Simulation summary

| formula | space group | case | experiment | method | calculated bandgap energy [eV] |
|---|---|---|---|---|---|
| Ca₂MgO₃ | P3̄m1, #164 | - | - | SG4 | 3.91 |
| AuAl | Pm-3m | on the lattice of PdAl | unstrained AuAl (monoclinic B31, P21/m): band gap = 0 eV (metallic, no gap) | HSE06 | 0.00 |
| Cd₃AsClI₂ | Pm, #6 | on the lattice of Cd3SbClI2 | - | AM05+SOC | 0.77 |
| MgCu₄P₂ | P4₂/mnm, #136 | - | - | rVV10 | 0.00 |